Computed values

orthorhombic YScO3 (yttrium scandium oxide) (space group No. 74), at 15 GPa / DFT-r2SCAN / cell volume per atom 11.6 Å³ per atom